Crystal	Space group	System	Functional	Lowest q = 0 optical phonon frequency ν_opt (minus sign if imaginary) [cm⁻¹]
Cu4HF3	No. 221	-	PBEsol	-356.6
Ba2MgZnN	P4/mmm	-	SevenNet-l3i5 (machine-learned potential)	46.93
C30H32N2O2	No. 2	at 2 GPa	rVV10	61.18
TiW3C2N2	No. 156	-	PET-OMat-S (machine-learned potential)	83.49
GaBiSe2	No. 166	-	LDA	66.63
Ba2PbTeO6	C2/m	-	SevenNet-0 (machine-learned potential)	61.68
Ag3BrI2	No. 44	-	LDA	18.13
IrBO3	No. 167	-	r2SCAN	217.8
Fr2PtF6	No. 225	-	PET-MAD-S 1.6 (machine-learned potential)	53.60
Rb2CaMn2Te4	No. 12	-	PET-OMat-S (machine-learned potential)	43.05
MgTaIr2	No. 123	-	PBEsol+SOC	116.9
Sc4RuCu2Zn	No. 166	-	MACE-MPA-0 (machine-learned potential)	88.37
Hf3ZrBi2As2	No. 156	-	PBEsol	68.59
CdScBi	No. 129	-	vdW-DF2	45.06
InB4N5	No. 82	-	SevenNet-l3i5 (machine-learned potential)	232.9
FePd3Au	No. 63	-	MACE-MPA-0 (machine-learned potential)	74.40
HfTa2VC3	No. 160	-	MACE-MPA-0 (machine-learned potential)	80.49
Ge3Hg3Se5Te	C2/m	-	MACE-MPA-0 (machine-learned potential)	-117.6
caesium iodate (CsIO3)	No. 160	-2.4% biaxial strain in the (0001) plane	PET-OMat-S (machine-learned potential)	64.47
AgZnGaS3	No. 8	-	PET-OMAD-S (machine-learned potential)	47.54
NaZnP	No. 187	-	PBEsol	115.6
RhGa2	No. 123	-	MACE-MPA-0 (machine-learned potential)	78.42
Ti4NbN4	No. 87	-	PBEsol	203.9
Al4Bi2SeS	No. 119	-	SevenNet-0 (machine-learned potential)	-215.9
BeCo2Si	P4/mmm	-	PBEsol	198.2
VIr2NbO8	No. 35	-	PET-OMat-S (machine-learned potential)	145.8
Zn3FeS4	No. 121	-	MACE-MPA-0 (machine-learned potential)	87.32
Mo2Cr3C2	C2/m	-	SevenNet-l3i5 (machine-learned potential)	117.0
Co4AgNi	P-6m2	-	PBEsol	59.13
SrBa3Au4	No. 156	-	PET-OMAD-S (machine-learned potential)	13.50
YInCO	No. 166	-	SevenNet-0 (machine-learned potential)	45.57
Cs2US4	No. 139	-	r2SCAN	49.92